| compound | space group | case | method | remark | result |
|---|---|---|---|---|---|
| Ga3Al3P5As | No. 156 | neutral P vacancy (site 3 of 5), 36-site supercell | PBEsol | doubtful: the moment doesn't fit the electron count, so bands are partly filled on this k-mesh | cell spin magnetic moment 0.875 Bohr magnetons; largest atomic spin magnetic moment 0.074 Bohr magnetons |
| K4Br3Cl | Pm-3m | S substituting for Br, 1 in 12 | PBE | - | cell spin magnetic moment 1 Bohr magnetons; largest atomic spin magnetic moment 0.437 Bohr magnetons |
| Mg4ZnO5 | No. 166 | Au atom occupying a Zn lattice site, 1/4 substitution | optB88-vdW | - | cell spin magnetic moment 1 Bohr magnetons; largest atomic spin magnetic moment 0.474 Bohr magnetons |
| In4PAsSb2 | No. 160 | neutral P vacancy, 32-site supercell | r2SCAN | doubtful | cell spin magnetic moment 0.020 Bohr magnetons; largest atomic spin magnetic moment 0.002 Bohr magnetons |
| GeCrTe3 | - | Sb atom occupying a Ge lattice site in a sheet, 1/6 substitution | PBEsol | - | cell spin magnetic moment 17 Bohr magnetons; largest atomic spin magnetic moment 2.729 Bohr magnetons |
| Ac2O2BrCl | No. 99 | Se atom occupying a Cl lattice site, 1/4 substitution | LDA | - | cell spin magnetic moment 1 Bohr magnetons; largest atomic spin magnetic moment 0.388 Bohr magnetons |
| SrMgSe2 | No. 166 | Br atom occupying a Se lattice site, -1.5% biaxial strain in the (0001) plane (cubic {111}), 25% Br substitution | PBE | doubtful | cell spin magnetic moment 0.119 Bohr magnetons; largest atomic spin magnetic moment 0.022 Bohr magnetons |
| boron phosphide | No. 160 | C atom occupying a P lattice site, 1/25 substitution | r²SCAN+rVV10 | doubtful | cell spin magnetic moment 0.500 Bohr magnetons; largest atomic spin magnetic moment 0.021 Bohr magnetons |
| Al7P6As | Cm | neutral Al vacancy (site 3 of 7), 42-atom cell | r²SCAN+rVV10 | doubtful: the moment doesn't fit the electron count, so bands are partly filled on this k-mesh | cell spin magnetic moment 2.504 Bohr magnetons; largest atomic spin magnetic moment 0.284 Bohr magnetons |
| epsilon-iron monosilicide | No. 198 | neutral Si vacancy, 32-site supercell | PBE | - | cell spin magnetic moment 3.988 Bohr magnetons; largest atomic spin magnetic moment 1.103 Bohr magnetons |
| Pb3ZrTi2O9 | No. 6 | Bi atom occupying a Pb lattice site (4-fold site), 1/6 substitution | PBEsol | doubtful: the moment doesn't fit the electron count, so bands are partly filled on this k-mesh | cell spin magnetic moment 0.776 Bohr magnetons; largest atomic spin magnetic moment 0.175 Bohr magnetons |
| AlGaZnO4 | No. 74 | Au atom occupying a Zn lattice site, 1/4 substitution | PBEsol | - | cell spin magnetic moment 0.991 Bohr magnetons; largest atomic spin magnetic moment 0.378 Bohr magnetons |
| VSSe | P63mc | As substituting for S, 1 in 8 | LDA | doubtful | cell spin magnetic moment 0.000 Bohr magnetons |
| Sr2ZnMoO6 | No. 87 | vanadium atom occupying a Mo lattice site, 1/4 substitution | PBE | doubtful | cell spin magnetic moment 0.241 Bohr magnetons; largest atomic spin magnetic moment 0.046 Bohr magnetons |
| Cu2PtWO6 | R-3 | neutral Cu vacancy, 40-atom cell | PBEsol | doubtful | cell spin magnetic moment 1 Bohr magnetons |
| manganese aluminum oxide spinel | - | neutral Al vacancy, 28-site supercell | SCAN | doubtful | cell spin magnetic moment 0.003 Bohr magnetons; largest atomic spin magnetic moment 3.985 Bohr magnetons |
| rutile titania | - | neutral interstitial H atom, 24-site supercell | BLYP | doubtful | cell spin magnetic moment 0.023 Bohr magnetons; largest atomic spin magnetic moment 0.004 Bohr magnetons |
| lithium orthotantalate | No. 31 | neutral Ta self-interstitial, 32-site supercell | RPBE | - | cell spin magnetic moment 1 Bohr magnetons; largest atomic spin magnetic moment 0.370 Bohr magnetons |
| InGaSeTe | No. 187 | Hg atom occupying an In lattice site, 1/8 substitution | PBE+D3(BJ) | doubtful | cell spin magnetic moment 0.306 Bohr magnetons; largest atomic spin magnetic moment 0.029 Bohr magnetons |
| CdZnW2O8 | No. 3 | neutral W vacancy (6-fold site), 24-site supercell | PBEsol | - | cell spin magnetic moment 6.001 Bohr magnetons; largest atomic spin magnetic moment 0.983 Bohr magnetons |
| HfWO5 | No. 51 | neutral O self-interstitial, 28-site supercell | PBE | doubtful | cell spin magnetic moment 0.167 Bohr magnetons; largest atomic spin magnetic moment 0.072 Bohr magnetons |
| MnHfO3 | No. 161 | Ga atom occupying a Mn lattice site, 1/8 substitution | PBE | - | cell spin magnetic moment 4 Bohr magnetons; largest atomic spin magnetic moment 4.372 Bohr magnetons |
| ZnSnSi2O7 | No. 5 | Sb atom occupying a Si lattice site, 1/6 substitution | HSE06+D3(BJ) | doubtful | cell spin magnetic moment 1 Bohr magnetons |
| Sc2AlN3 | No. 139 | neutral Sc vacancy, 30-site supercell | LDA | doubtful | cell spin magnetic moment 0.411 Bohr magnetons; largest atomic spin magnetic moment 0.096 Bohr magnetons |